DFT results

compound	space group	system	functional	lowest optical phonon at the zone centre (negative if imaginary) [cm⁻¹]
Li3Zn	Fm-3m	-	vdW-DF2	143.0
La2Sn	P63/mmc, #194	in the La2Pb lattice	PET-OMat-S (machine-learned potential)	58.04